Computed values

Task: estimate the r²SCAN+rVV10 result for the reaction 1/2 F2(g) → F(surface) on initially bare RuAl(110), after adsorbing 1.0 F per nm² (1.00 nm² cell) (remark: this method missed its lab check; r2SCAN+rVV10's magnetism here may be an artefact).
Answer: mean reaction energy (from zero up to this coverage) -3.77 eV

Q: What does HSE06 on r²SCAN geometries give for an O atom (neighbours Ga at 1.95 Å (which has 5 O), Ga at 2.11 Å (4 O), In at 2.15 Å (5 O), In at 2.22 Å (5 O); 2.49 Å from the defect) at an O vacancy holding two H (charge 0; as two H on metals; the missing O was bonded to 3 In and 1 Ga; nearest metals Ga at 1.9 Å, In at 2.2 Å, In at 2.3 Å, In at 2.5 Å and In at 3.4 Å) in amorphous ternary oxide containing indium and gallium in a mole ratio of 2 to 1 (remark: such values missed their lab check; a learned potential made the glass; the sign means little, as η is near 1)?
A: The quadrupole coupling C_Q of ¹⁷O is 1.67 MHz and the field-gradient asymmetry η is 0.92.